Computed values

DFT (r2SCAN) predicts that neutral v_{S} (next to 2 Mo and 1 W) in a sheet of WMoS4 (vs. pure elements, 36 atoms/cell) has a defect formation enthalpy ΔH_f of 3.02 eV.
DFT (PBEsol) gives a Cd3SSeTe(11-20) slab in P3m1, #156 (4.3 Å thick film) an ionization potential of 5.66 eV.
DFT (PBE) predicts that Ga2PAs in C2/m, #12 has a formation enthalpy of -0.25 eV/atom.
rVV10 gives VNi3Te8 in C2/m, #12 a density of states N(E) averaged over approximately E_F ± 0.4 eV of 0.674 states/eV per atom, a spin polarization P close to the Fermi level of 19.29 % and a largest atomic spin magnetic moment of 1.610 μB.
DFT (r2SCAN) gives SnPbSi2CGe3 in Pm, #6 a mean shortest distance from Si to any other atom of 2.112 Å and a mean shortest distance from Pb to any other atom of 2.363 Å.
DFT (PBE) predicts that a KFe2As2(101) slab in I4/mmm, #139 (3.6 Å thick film) has a net spin moment of 0.86 Bohr magnetons per atom.
DFT (r2SCAN) gives Pt_{Rh} in ThCr2Si2-type BaRh2As2 (x_Pt = 25%) (remark: doubtful) a c-axis length of 12.97 Å.
DFT (PBE) predicts that an In2Ga3N2As3(100) slab in Imm2, #44 (7.8 Å thick film) has an ionization potential of 4.67 eV.